Simulation summary

The reaction Al(OH)* + F* + H2O(g) → Al(OH)2* + HF(g) at a top Al atom (originally bonded to 5 F) on α-AlF3(01-12) at its fivefold site (1.92 nm² cell) was studied in ωB97M-V//r2SCAN+rVV10 (remark: not checked against measurements), where its reaction energy of the ligand's uptake equals 0.19 eV.